monoclinic TlGaSe2(001) surface was studied in r2SCAN+rVV10, where its E_vac − E_VBM equals 5.62 eV.
calcite-type SrCO3(10-14) surface (R-3c) was studied in r²SCAN, where its E_vac − E_VBM equals 5.70 eV.
Within r²SCAN, Be5CN2(0001) surface (R-3m) is found to have an E_vac − E_VBM of 3.74 eV.
ordered Sn0.5Ge0.5S(001) surface (P21) was studied in r²SCAN, where its E_vac − E_VBM equals 5.79 eV.
Within r²SCAN, the (100) surface of CsAu (Fm-3m) is found to have an E_vac − E_VBM of 4.71 eV. Measurements on CsAu (Pm-3m) find an ionisation energy of 4 eV (photoemission threshold).
The (110) surface of LiMnAs (F-43m) was studied in r²SCAN, where its E_vac − E_VBM equals 4.50 eV.
Within r²SCAN, ordered Ba1.5Sr0.5AlOsO6(100) surface (Pn-3m) is found to have an E_vac − E_VBM of 5.57 eV.
Within r2SCAN+U, SrNi(SeO4)2(10-14) surface (R-3) is found to have an E_vac − E_VBM of 7.88 eV.